Simulation summary

compound  space group  system  method  remark  mean outward relaxation of the nearest neighbours around the defect [Å]  maximum atomic displacement in the host lattice [Å]
cubic Cu3 Pt1  Pm-3m  neutral V_Cu, calculated in a cell of 32 atoms  DFT-r2SCAN  -  -0.022  0.034
Mo3VSeTe7  P3m1  neutral V-on-Te antisite (site 5 of 7), 36-atom cell  r2SCAN+rVV10  doubtful  0.356  0.462
hexagonal Am1 C1 O5 Rb1  P6_3/mmc  neutral V_O (4-fold site), calculated in a cell of 48 atoms  DFT-PBEsol  -  0.067  0.162
tetragonal Cd6 Mg1 Se8 Zn1  P-42m  neutral V_Cd (site 2 of 3), calculated in a cell of 32 atoms  DFT-r2SCAN  -  -0.108  0.150